With B3LYP-D4/C-PCM, we obtain for the fourth transition state in the aqueous cleavage of the Si-N bond of Si(NH2)(OH)2-N(SiH3)2 (a cluster model of silicon nitride) by water (helped by H3PO4) (3 further explicit waters, etchant at 1 mol/L, associative path; at this point: Si-N breaks) a Si(central)–N(leaving) bond length of 2.398 Å and an imag. freq. (abs. value) of 201 1/cm.
Calculations on subsurface hydrogen occupying an interstitial position in Cu(111) (energetically most favourable site 2.15–4.3 Å into the slab, at 2.0 H atoms per square nanometre) with BEEF-vdW on rescaled rev-vdW-DF2 geometries (remark: the same calculation in rev-vdW-DF2 missed its lab check on pure metals) yield a reaction energy ΔE for 1/2 H2(g) → absorbed H (ΔE < 0 exothermic) of 0.67 eV and an energy difference ΔE with respect to H at the surface adsorption site of 0.68 eV.